Within r2SCAN, Li interstitial at the C core of the vacancy-type Frank partial in silicon carbide in P6_3mc, #186 (4H polytype, b = 1/4[0001], ξ along ⟨11-20⟩, faulted (0001) plane, lowest-energy core among those searched, 12.3 Å line length per defect) is found to have a distance from Li to its nearest atom (at the core, charge 0) of 1.90 Å, a Löwdin charge of Li (at the core, charge 0) of 0.77 e, a Hirshfeld moment of Li (at the core, charge 0) of 0.01 μB, a distance of its best site from the core's centre (charge 0) of 1.2 Å and an excess Voronoi volume of its best site in the clean core (charge 0) of -2.5 %.
Interstitial Li at the perfect screw dislocation in GaAs in F-43m (Burgers vector 1/2⟨110⟩, line along ⟨110⟩, core structure: glide set, reconstructed with a double period, one defect per 16.0 Å of line) was studied in r2SCAN, where its distance from Li to its nearest atom (in the bulk, charge +1) equals 2.50 Å and its Löwdin charge of Li (in the bulk, charge +1) equals 0.76 e.
Within r2SCAN, Li replacing Ga at a mixed edge–screw threading dislocation with an a+c Burgers vector in gallium nitride in P6_3mc, #186 (b = (1/3)⟨11-23⟩, u = [0001], gliding on (1-100), lowest-energy core of those found, linear defect density 1/(10.4 Å)) is found to have a distance from Li to its nearest atom (in the bulk, charge -2) of 2.04 Å and a Löwdin charge of Li (in the bulk, charge -2) of 0.78 e.